Calculated properties

| Compound | Symmetry | Case | Theory | Result |
|---|---|---|---|---|
| Cd3Be12PoTe14 | Imm2 | - | r2SCAN meta-GGA | shear modulus G 33 GPa; elastic modulus 82 GPa |
| Sc5HfSe8 | Immm | - | r2SCAN meta-GGA | bulk modulus 66 GPa |
| Mg3O12TeW2 | No. 13 | - | HSE06 hybrid DFT | volume per atom 11.0 Å3/atom |
| C3Y4 | No. 220 | - | r2SCANh | calculated energy band gap 1.24 eV |
| Co2CN | P-6m2 | - | GGA-PBEsol | maximum local magnetic moment 0.52 μ_B; magnetisation μ0M 0.00 T; magnitude of the spin polarization at the Fermi level 0.00 %; energy of the lowest non-ferromagnetic order relative to the ferromagnetic state -4 meV per magnetic atom |
| V7(BO3)8 | P1 | - | r2SCAN+U | bulk modulus 155 GPa |
| IrSiP3 | Pc | - | r2SCAN meta-GGA | net spin moment 0.00 μ_B/atom |
| CO2 (carbon dioxide) | No. 122 | - | a fit to the RPA's screening (on r2SCAN's bands) | range-separation parameter μ 1.59 Å⁻¹ |
| Fe12CN2 | P312 | (11-22) surface | r2SCAN meta-GGA | surface energy σ 1.99 J/m2 |
| V4Si4O13 | P-1 | - | r2SCAN+U | net spin moment 0.00 μ_B/atom |
| Nb2MoGe2 | P4/mbm | (201) surface | r2SCAN meta-GGA | work function Φ 4.54 eV |
| Cl6LiNaTi | No. 148 | - | r2SCAN+rVV10 | bulk modulus 22 GPa |